Calculated properties

Q: What does r2SCAN give for an O atom (neighbours Zn at 1.98 Å (which has 4 O), Zn at 2.02 Å (4 O), Zn at 2.10 Å (3 O), Zn at 2.16 Å (4 O), Zn at 2.30 Å (4 O); 2.86 Å from the defect) at an O vacancy (charge 0; the missing O was bonded to 4 Zn; nearest metals Zn at 1.5 Å, Zn at 1.5 Å, Zn at 1.9 Å, Zn at 2.4 Å and Zn at 3.4 Å) in gallium zinc oxide (amorphous, 1 Ga per 5 Zn) (remark: not checked against measurements; a learned potential made the glass; with the core hole its sign may differ)?
A: The initial-state chemical shift of the O 1s binding energy from its mean in the defect-free film is 0.09 eV and the O 1s binding energy shift without final-state effects, relative to the same atom in the absence of the defect is 0.40 eV.

Q: What does r2SCAN give for an O atom (neighbours Ga at 1.86 Å (which has 4 O), In at 2.05 Å (5 O), Ga at 2.23 Å (5 O)) in amorphous 2:3:1 indium-gallium-zinc oxide (defect-free, quenched sample 6) (remark: not checked against measurements; a learned potential made the glass)?
A: The initial-state chemical shift of the O 1s binding energy from its mean in the defect-free film is 0.27 eV.

Q: What does r2SCAN give for an O atom (bonded to 1 In and 2 Ga; 3.38 Å from the defect) at an O vacancy with one H 2.1 Å away (charge -1; as H on metal; the missing O was bonded to 1 Ga and 3 Zn; the metals nearest to the vacant site are Ga at 1.7 Å, Zn at 1.8 Å, Zn at 2.0 Å, Zn at 2.6 Å and Zn at 2.7 Å) in a-InGaZnO4 model prepared by cooling at 270 K/ps (remark: not checked against measurements; a learned potential made the glass; it may ionize in a larger cell; metals trap two of the electrons, and in HSE06 such forms are almost never as stable as charge +1; includes a lasting rearrangement of the glass; without the cell's charged background, about 0.2 eV higher per unit of positive charge; with the core hole its sign may differ)?
A: The initial-state chemical shift of the O 1s binding energy from its mean in the defect-free film is -0.15 eV and the O 1s binding energy shift without final-state effects, relative to the same atom in the absence of the defect is -0.13 eV.

Task: estimate the r2SCAN result for an O atom (bonded to 2 Ga and 2 Zn; to 2 Ga and 1 Zn without the defect; 3.61 Å from the defect) at interstitial H (charge -1; as H on metal; nearest metals Zn at 1.7 Å, Ga at 1.7 Å, Ga at 3.2 Å, Ga at 3.3 Å and Ga at 3.4 Å) in amorphous Ga-Zn oxide (Ga:Zn = 2:1) (remark: not checked against measurements; a learned potential made the glass; usually not the lowest form at this charge; includes a lasting rearrangement of the glass; without the cell's charged background, about 0.2 eV higher per unit of positive charge; with the core hole its sign may differ).
Answer: initial-state chemical shift of the O 1s binding energy from its mean in the defect-free film 0.66 eV and O 1s binding energy shift without final-state effects, relative to the same atom in the absence of the defect 0.53 eV

Q: What does r2SCAN give for an O atom (bonded to 3 Ga; 2.75 Å from the defect) (the lower in shift of 2 such) at an O vacancy with one H 3.2 Å away (charge -1; as H on metal; the missing O was bonded to 3 Ga; the metals nearest to the vacant site are Ga at 1.6 Å, In at 1.8 Å, Ga at 2.1 Å, Ga at 3.1 Å and Ga at 3.4 Å) in indium gallium oxide (amorphous, 1 In per 5 Ga) (remark: not checked against measurements; a learned potential made the glass; metals trap two of the electrons, and in HSE06 such forms are almost never as stable as charge +1; without the cell's charged background, about 0.2 eV higher per unit of positive charge; with the core hole its sign may differ)?
A: The initial-state chemical shift of the O 1s binding energy from its mean in the defect-free film is -0.21 eV and the O 1s binding energy shift without final-state effects, relative to the same atom in the absence of the defect is -0.32 eV.

Task: estimate the r2SCAN result for an O atom (bonded to 2 Ga and 2 Zn; 2.75 Å from the defect) at an O vacancy (charge 0; the missing O was bonded to 1 Ga and 2 Zn; nearest metals Ga at 1.5 Å, Zn at 1.5 Å, Zn at 1.9 Å, Ga at 3.0 Å and Zn at 3.3 Å) in gallium zinc oxide (amorphous, 1 Ga per 2 Zn) (remark: not checked against measurements; a learned potential made the glass; with the core hole its sign may differ).
Answer: initial-state chemical shift of the O 1s binding energy from its mean in the defect-free film 0.69 eV and O 1s binding energy shift without final-state effects, relative to the same atom in the absence of the defect -0.12 eV

Q: What does r2SCAN give for an O atom (bonded to 4 In; to 3 In without the defect; 3.91 Å from the defect) at an O vacancy (charge +2; the missing O was bonded to 4 In; nearest metals In at 2.1 Å, In at 2.2 Å, In at 2.2 Å, In at 2.2 Å and Ga at 3.4 Å) in indium gallium oxide (amorphous, 1 In per 1 Ga) (remark: not checked against measurements; a learned potential made the glass; without the cell's charged background, about 0.2 eV higher per unit of positive charge; with the core hole its sign may differ)?
A: The initial-state chemical shift of the O 1s binding energy from its mean in the defect-free film is -0.37 eV and the O 1s binding energy shift without final-state effects, relative to the same atom in the absence of the defect is -0.02 eV.

Task: estimate the r2SCAN result for an O atom (bonded to 4 In; 3.96 Å from the defect) at an O vacancy holding two H (charge 0; as two H on metals; the missing O was bonded to 4 In; nearest metals In at 2.1 Å, In at 2.2 Å, In at 2.4 Å, In at 2.9 Å and In at 3.9 Å) in amorphous In2O3 (remark: not checked against measurements; a learned potential made the glass; with the core hole its sign may differ).
Answer: initial-state chemical shift of the O 1s binding energy from its mean in the defect-free film -0.11 eV and O 1s binding energy shift without final-state effects, relative to the same atom in the absence of the defect -0.03 eV

Task: estimate the r2SCAN result for an O atom (bonded to 3 In and 1 Zn; 2.98 Å from the defect) at an O vacancy (charge 0; the missing O was bonded to 3 In and 1 Zn; nearest metals Zn at 1.6 Å, In at 2.1 Å, In at 2.3 Å, In at 2.8 Å and In at 2.9 Å) in amorphous 5:1:6 indium-gallium-zinc oxide (remark: not checked against measurements; a learned potential made the glass; with the core hole its sign may differ).
Answer: initial-state chemical shift of the O 1s binding energy from its mean in the defect-free film 0.17 eV and O 1s binding energy shift without final-state effects, relative to the same atom in the absence of the defect 0.19 eV

Task: estimate the r2SCAN result for an O atom (bonded to 2 Ga; 1.65 Å from the defect) at interstitial H (charge +1; as a hydroxyl; nearest metals Ga at 2.4 Å, In at 2.8 Å, Ga at 2.8 Å, In at 3.0 Å and Ga at 3.1 Å) in indium gallium oxide (amorphous, 1 In per 2 Ga) (remark: not checked against measurements; a learned potential made the glass; without the cell's charged background, about 0.2 eV higher per unit of positive charge; with the core hole its sign may differ).
Answer: initial-state chemical shift of the O 1s binding energy from its mean in the defect-free film -0.41 eV and O 1s binding energy shift without final-state effects, relative to the same atom in the absence of the defect 0.56 eV

Q: What does r2SCAN give for an O atom (bonded to 2 Ga and 1 Zn; 2.37 Å from the defect) at interstitial H (charge -1; as a hydroxyl; nearest metals Ga at 2.4 Å, Ga at 2.6 Å, Zn at 2.7 Å, Ga at 2.8 Å and In at 3.0 Å) in amorphous 1:4:1 indium-gallium-zinc oxide (remark: not checked against measurements; a learned potential made the glass; it may ionize in a larger cell; metals trap two of the electrons, and in HSE06 such forms are almost never as stable as charge +1; without the cell's charged background, about 0.2 eV higher per unit of positive charge; with the core hole its sign may differ)?
A: The initial-state chemical shift of the O 1s binding energy from its mean in the defect-free film is -0.43 eV and the O 1s binding energy shift without final-state effects, relative to the same atom in the absence of the defect is -0.53 eV.

Q: What does r2SCAN give for an O atom (bonded to 4 Zn; 2.15 Å from the defect) at an O vacancy (charge +2; the missing O was bonded to 1 Ga and 3 Zn; nearest metals Zn at 2.0 Å, Zn at 2.0 Å, Ga at 2.2 Å, Zn at 2.8 Å and Ga at 3.0 Å) in amorphous In-Ga-Zn oxide (In:Ga:Zn = 1:3:6) (remark: not checked against measurements; a learned potential made the glass; includes a lasting rearrangement of the glass; without the cell's charged background, about 0.2 eV higher per unit of positive charge; with the core hole its sign may differ)?
A: The initial-state chemical shift of the O 1s binding energy from its mean in the defect-free film is 0.55 eV and the O 1s binding energy shift without final-state effects, relative to the same atom in the absence of the defect is 0.64 eV.

Task: estimate the r2SCAN result for an O atom (bonded to 2 In and 1 Zn; to 3 In and 1 Zn without the defect; 3.22 Å from the defect) at an O vacancy (charge 0; the missing O was bonded to 2 In and 2 Zn; nearest metals In at 1.5 Å, In at 2.0 Å, Zn at 2.5 Å, Zn at 2.9 Å and Zn at 3.0 Å) in indium zinc oxide (amorphous, 1 In per 3 Zn) (remark: not checked against measurements; a learned potential made the glass; includes a lasting rearrangement of the glass; with the core hole its sign may differ).
Answer: initial-state chemical shift of the O 1s binding energy from its mean in the defect-free film -0.61 eV and O 1s binding energy shift without final-state effects, relative to the same atom in the absence of the defect -0.15 eV

Task: estimate the r2SCAN result for an O atom (bonded to 2 In, 1 Ga and 1 Zn; 3.98 Å from the defect) at interstitial H (charge +1; as a hydroxyl; nearest metals Ga at 2.2 Å, Ga at 2.4 Å, Zn at 2.5 Å, In at 3.0 Å and In at 3.0 Å) in amorphous 3:2:1 indium-gallium-zinc oxide (remark: not checked against measurements; a learned potential made the glass; without the cell's charged background, about 0.2 eV higher per unit of positive charge; with the core hole its sign may differ).
Answer: initial-state chemical shift of the O 1s binding energy from its mean in the defect-free film 0.28 eV and O 1s binding energy shift without final-state effects, relative to the same atom in the absence of the defect 0.44 eV

Task: estimate the r2SCAN result for an O atom (bonded to 4 Zn; 3.33 Å from the defect) (the lower in shift of 2 such) at an O vacancy (charge 0; the missing O was bonded to 1 In and 3 Zn; nearest metals Zn at 1.7 Å, Zn at 1.7 Å, Zn at 1.7 Å, In at 2.5 Å and In at 3.4 Å) in indium zinc oxide (amorphous, 1 In per 5 Zn) (remark: not checked against measurements; a learned potential made the glass; with the core hole its sign may differ).
Answer: initial-state chemical shift of the O 1s binding energy from its mean in the defect-free film 0.08 eV and O 1s binding energy shift without final-state effects, relative to the same atom in the absence of the defect -0.06 eV

Task: estimate the r2SCAN result for an O atom (bonded to 1 In and 2 Zn; 2.95 Å from the defect) at interstitial H (charge -1; as H on metal; nearest metals In at 1.8 Å, Zn at 2.6 Å, In at 3.1 Å, Zn at 3.1 Å and Zn at 3.1 Å) in indium zinc oxide (amorphous, 1 In per 1 Zn) (remark: not checked against measurements; a learned potential made the glass; usually not the lowest form at this charge; without the cell's charged background, about 0.2 eV higher per unit of positive charge; with the core hole its sign may differ).
Answer: initial-state chemical shift of the O 1s binding energy from its mean in the defect-free film -0.16 eV and O 1s binding energy shift without final-state effects, relative to the same atom in the absence of the defect 0.05 eV